Simulation summary

- HfTe2 (space group P63mc, #186): rVV10 (remark: without LO-TO splitting) top optical phonon 175 cm⁻¹
- HfV2C2 (space group R-3m, #166): GGA-PBEsol lowest optical phonon at the zone centre (negative if imaginary) 149.8 cm⁻¹
- Cd6SeS3Te2 (space group C2, #5), shear strain of +3.6% between the [100] and [010] directions: r²SCAN energy relative to the unstrained cell 2.495 meV/atom, shear stress 0.768 GPa
- RbBiSe2 (space group R-3m, #166): MS2 calculated band gap 1.28 eV
- TiPtRhZn (space group I-4m2), on the lattice of TiPtNiZn: GGA-PBEsol density of states within about 0.2 eV of the Fermi level 0.405 states/eV per atom, mean Fermi velocity 5.777 10⁵ m/s, Drude plasma energy (mean over directions) 5.439 eV, Drude plasma energy (along c) 7.391 eV, resistivity times mean free path, ρλ (mean over directions) 10.43 10⁻¹⁶ Ω m², resistivity times mean free path, ρλ (in the basal plane) 19.38 10⁻¹⁶ Ω m²
- Li2MgCdN2 (space group R3m, #160): optB88-vdW energy of formation -0.61 eV per atom
- ZrMoS4 (space group Pm, #6), under biaxial strain of +1.5% in the (001) plane: HSE06+D3(BJ) lowest optical phonon at the zone centre (negative if imaginary) 117.3 cm⁻¹
- SrErIr4 (space group F-43m, #216): GGA-PBEsol net moment 0.48 μB per atom
- Be2Zn3S4Te (space group R3m, #160): GGA-PBEsol static permittivity 8.8
- Y2Ta2GeSi (space group P4mm, #99): LDA volume 19.9 Å³ per atom
- ZrPd2Mg (space group P63/mmc, #194): r²SCAN energy of formation -0.67 eV per atom
- GaAl3AsBi3 (space group P3m1, #156): GGA-PBEsol volume 29.6 Å³ per atom
- LaBN2 (space group R-3m, #166): M08-HX calculated band gap 5.47 eV
- ScZn2Al3 (space group P6/mmm): HSE06 calculated band gap 0.00 eV
- Mg2Cd2Se3Te (space group Cm): B1WC calculated band gap 0.67 eV
- CsTlO2 (space group R3m): r²SCAN calculated smallest direct gap 1.501 eV